Computed values

r2SCAN+rVV10 predicts that the etch step F2(g) → F (on a further H) + F (on a further Si), with the surface's Si-H parted, which frees HF (the first reaction of F2 near the Si-H end group's bond of (*Si)3SiH) on Si(111) with a full layer of H, one on each top Si atom (1.15 nm² slab cell) (remark: this method missed its lab check on barriers; another bond may react more easily; no saddle was found) has an energy barrier from the start of the reaction path of 0.00 eV.
ωB97M-V//r2SCAN+rVV10 with a CCSD(T) cluster correction gives the reaction O-H* + BCl3 → O-BCl2* + HCl (first ligand exchange) on a-SiO2 surface, OH coverage 4.1 nm⁻² (in-plane supercell area 1.45 nm²) (remark: r2SCAN+rVV10 missed its lab check on barriers; one patch of a glass that a learned potential made) an activation energy from the adsorbed state of 0.41 eV, a TS energy vs. separated reactants of -0.36 eV, an Eb,rev from an intermediate state of 0.48 eV and an overall activation energy, largest rise from any state to a later one, with desorption included of 0.41 eV.